First-principles data

When a pair of neutral Co and Mo atoms in vacuum (lowest electronic state found, relative to the separated-atom limit) is calculated with scalar-relativistic ωB97M-V (remark: not checked against measurements), the interaction energy at a separation of 2 Å is 0.112 eV.

We ran scalar-relativistic PBE0 on an isolated pair of neutral Be and Co atoms (lowest electronic state found, relative to the separate atoms) (remark: not checked against measurements) and found that its interaction energy at a separation of 0.8 Å is 42.78 eV, its interaction energy at a separation of 0.9 Å is 25.34 eV, its interaction energy at a separation of 1 Å is 15.74 eV, its interaction energy at a separation of 1.1 Å is 9.374 eV, its interaction energy at a separation of 1.2 Å is 5.504 eV and its interaction energy at a separation of 1.3 Å is 3.086 eV.